DFT results

## Ti$_3$Co$_2$NiGeSi$_2$ (Pm)
DFT-PBEsol results
average distance between Co and its 12 nearest neighbours: 2.611 Å
average distance between Ni and its 12 nearest neighbours: 2.627 Å

## CdZnSeTe (R3m), neutral $\mathrm{Cd_{Zn}}$, 28-atom supercell, elemental reference states
DFT-PBE results
remark: doubtful: it includes the strain energy of another functional's geometry
E$_f$: 0.3 eV

## SnSiO4 (Cmmm), N substituting for O (3-fold site), 1 in 16
DFT-PBEsol results
a: 6.303 Å
length of lattice vector b: 6.465 Å
c lattice constant: 2.962 Å
d$_{avg}$ (doped site to nearest atom): 1.788 Å
change in cell volume per atom: 0.998 %

## LiInAsCl (R3m), (11$\bar{2}$0) facet, 6.3 Å thick film
revPBE results
calculated energy band gap: 0.9 eV